{"compound": "HfZrSn4S8Se4", "space_group": "Cm", "method": "HSE06", "remark": "doubtful: it includes the strain energy of another functional's geometry", "mixing energy relative to HfSn2S4Se2 and ZrSn2S4Se2 in the P3m1 structure [meV atom⁻¹]": 0.070}